compound, functional, remark, result
single molybdenum adatom at a close-packed step of Al(100), r2SCAN+rVV10, "this method missed its lab check on barriers; a lower site may have been missed; the adatom is metastable, as it's lower once it enters or rearranges the surface; it may sink or react before it hops; a lower route may have been missed; functionals disagree on its spin", diffusion barrier for hopping along the lower step edge 0.440 eV
"single zirconium adatom at an A-type step, with its square microfacet, on Ti(0001)", PBEsol, the same calculation in r2SCAN+rVV10 missed its lab check on barriers; the program warned about an electronic state, "diffusion barrier for hopping along the lower step edge 0.348 eV; barrier for adatom descent by rolling over the step edge, from the upper-edge site 1.578 eV; exchange barrier for interlayer transport down the step, measured from the upper-edge site 0.597 eV"
one adsorbed nickel atom at a step with a triangular microfacet (B type) on the (0001) surface of hafnium, r2SCAN+rVV10, this method missed its lab check on barriers; the slab's magnetism may be an artefact, "diffusion barrier for hopping along the lower step edge 0.165 eV; barrier for adatom descent by rolling over the step edge, from the upper-edge site 1.409 eV; exchange barrier for interlayer transport down the step, measured from the upper-edge site 0.575 eV"